Computed values

Crystal	Space group	System	measured	Functional	Remark	Result
Mg3PdPt2Ga3	P-62m	-	-	DFT (r2SCAN)	-	field gradient Vzz (Pt) 9.13 ×10²¹ V/m²; field gradient's asymmetry (Pt) 0.00
amorphous Sr0.8Si0.2O1.2–4H-SiC interface	-	-	-	DFT (r2SCAN)	a learned potential made the glass	insulator density 4.058 g/cm³; insulator's optical permittivity 2.974
Ta2Co3Rh3	Pmmm, No. 47	-	-	r²SCAN + spin-orbit coupling	-	magnetic anisotropy constant 0.76 MJ/m³; magnetic anisotropy energy 0.17 meV per magnetic atom; magnetic anisotropy field 5.1 T; magnetic hardness parameter 2.60; bound on the energy product 28 kJ/m³
Ca2MgO3	P-3m1, No. 164	Mg-site Co (CoMg)	-	r²SCAN with HSE06 band edges	-	transition level above valence band (+3/+2) 0.01 eV; transition level below conduction band (+3/+2) 5.72 eV
BaGe2O5 (barium digermanate)	Cmce, No. 64	Ba-site K (KBa), under the most favorable growth conditions for the defect	-	r²SCAN with HSE06 band edges	further charges may be stable	formation energy with Fermi level in mid gap 0.62 eV
Ag2GeTeS2	Imm2, No. 44	Ge-site Sb (SbGe)	-	DD-RSH-CAM	-	transition level above valence band (+1/0) 0.88 eV; transition level below conduction band (+1/0) 0.39 eV; transition level above valence band (0/-1) 1.06 eV; transition level below conduction band (0/-1) 0.21 eV
LaIrAsO	P4/nmm, No. 129	-	-	DFT (r2SCAN)	-	quadrupole coupling size (Ir) 57.1 MHz; highest NQR line (Ir) 28.6 MHz
InIrCl6	C2, No. 5	recoil-free γ-ray resonance absorption by iridium-193	-	r²SCAN+rVV10	-	quadrupole splitting (Ir) -0.16 mm/s; field gradient Vzz (Ir) -1.03 ×10²¹ V/m²; field gradient's asymmetry (Ir) 0.27
double perovskite Sr2YOsO6	-	-	-	DFT (r2SCAN)	-	field gradient Vzz (Os) 1.13 ×10²¹ V/m²; field gradient's asymmetry (Os) 0.82; quadrupole coupling size (Os) 23.5 MHz; highest NQR line (Os) 13.0 MHz
Ba4P2O	Cmce	electrons	-	r²SCAN + spin-orbit coupling	-	highest power factor over relaxation time (with a coefficient of at least 100 microvolt per K, 600 K) 9.1 ×10¹⁰ W/(m K² s)
Mg8Ir2Ag	C2/m, No. 12	-	-	DFT (r2SCAN)	-	field gradient Vzz (Ir) -4.87 ×10²¹ V/m²; field gradient's asymmetry (Ir) 0.11; quadrupole coupling size (Ir) 96.1 MHz; highest NQR line (Ir) 48.1 MHz
junction between gallium antimonide and In0.3125Ga0.6875As0.3125Sb0.6875, (001) orientation, at the in-plane lattice constant of GaSb	-	-	-	HSE06 + spin-orbit coupling	-	electron barrier from the first layer into the second -0.373 eV; calculated second layer's gap 0.315 eV
C14H10CdN6S2	P-1	-	-	r²SCAN+rVV10 shifted to the HSE06 gap	-	Abbe number 6.9
TlCeAuSe3	Cmcm, No. 63	-	-	r²SCAN+rVV10	-	field gradient Vzz (Au) -11.4 ×10²¹ V/m²; field gradient's asymmetry (Au) 0.16; quadrupole coupling size (Au) 151 MHz; highest NQR line (Au) 75.8 MHz
SrTaAsO6	P312, No. 149	-	-	DFT (r2SCAN)	-	rms displacement along one axis at 0 K (Sr) 0.042 Å; rms displacement along one axis at 0 K (Ta) 0.031 Å; rms displacement along one axis at 0 K (As) 0.034 Å; rms displacement along one axis at 0 K (O) 0.055 Å
ScAu	Pnma, No. 62	recoil-free γ-ray resonance absorption by gold-197	-	DFT (r2SCAN)	-	quadrupole splitting (Au) 2.49 mm/s; field gradient Vzz (Au) 21.9 ×10²¹ V/m²; field gradient's asymmetry (Au) 0.67
Nb6Mo5Ir	Immm, No. 71	-	-	DFT (r2SCAN)	-	field gradient Vzz (Ir) 2.60 ×10²¹ V/m²; field gradient's asymmetry (Ir) 0.10; quadrupole coupling size (Ir) 51.3 MHz; highest NQR line (Ir) 25.7 MHz
Nb3TeI7	P3m1, No. 156	Te vacancy (VTe), at the chemical potentials of the host's decomposition phases	-	r²SCAN+rVV10 with HSE06 band edges	-	formation energy with Fermi level at valence band top (charge -2) 4.88 eV
RuBrCl5	C2/c, No. 15	-	-	r²SCAN+rVV10 shifted to the HSE06 gap	-	direct absorption at 589 nm 13 per μm
C15 MgCu2	-	-	C44 = 42.3 GPa	SCAN	-	elastic constant C33 150 GPa; elastic constant C44 52.7 GPa; elastic constant C66 52.7 GPa
Rb2HgCl4	P21/m	-	-	r²SCAN+rVV10	-	field gradient Vzz (Hg) 8.64 ×10²¹ V/m²; field gradient's asymmetry (Hg) 0.50; quadrupole coupling size (Hg) 80.8 MHz; highest NQR line (Hg) 42.1 MHz
beta-GaS	P63/mmc	holes	-	HSE06 + spin-orbit coupling	-	Seebeck coefficient at 300 K (doping 1e+21 per cm³) 28 μV/K
Mg3ZnO4	Cmmm, No. 65	H at an interstitial site (H_i)	-	r²SCAN with HSE06 band edges	-	unpaired electrons (charge +1) 0.00; unpaired electrons (charge 0) 1; unpaired electrons (charge -1) 0.00
Cu2MoO4	Fddd, No. 70	Mo-site Nb (NbMo), under the most favorable growth conditions for the defect	-	r²SCAN with HSE06 band edges	further charges may be stable	formation energy with Fermi level at valence band top (charge -1) 2.00 eV
La2O3 (lanthanum oxide)	P-3m1, No. 164	Mg hopping between interstitial positions, hexagonal, q=+2	-	hybrid DFT (HSE06)	-	migration barrier (within the (0 0 1) plane) 0.65 eV
LaFe3Si2	P6_3/mmc, No. 194	-	-	r²SCAN + spin-orbit coupling	-	magnetic anisotropy constant -0.54 MJ/m³; magnetic anisotropy energy -0.11 meV per magnetic atom
CaHg2	P6/mmm	-	-	DFT (r2SCAN)	-	field gradient Vzz (Hg) 38.5 ×10²¹ V/m²; field gradient's asymmetry (Hg) 0.00
Ti3IrAl2N	Fd-3m	193Ir Mössbauer spectrum	-	DFT (r2SCAN)	-	quadrupole splitting (Ir) 1.16 mm/s; field gradient Vzz (Ir) 7.53 ×10²¹ V/m²; field gradient's asymmetry (Ir) 0.00
TiFeCo2Ir2Ga2	P-4m2, No. 115	-	-	DFT (r2SCAN)	-	field gradient Vzz (Fe) 0.12 ×10²¹ V/m²; field gradient's asymmetry (Co) 0.25
CoNi2PtN	P4/mmm, No. 123	-	-	r²SCAN + spin-orbit coupling	-	orbital moments (spins along c, Co) 0.036 μB; orbital moments (spins along [110], Co) 0.051 μB; orbital moments (spins along [110], Ni) 0.011 μB
AlRhO2	P6_3/mmc, No. 194	-	-	DFT (r2SCAN)	-	Curie temperature 84 K; spin wave stiffness 238 meV Å²; exchange stiffness 0.87 pJ/m
SrRhRuO6	P312, No. 149	-	-	r²SCAN + spin-orbit coupling	-	orbital moments (spins along c, Ru) -0.028 μB; orbital moments (spins along [1 −1 0], Ru) -0.026 μB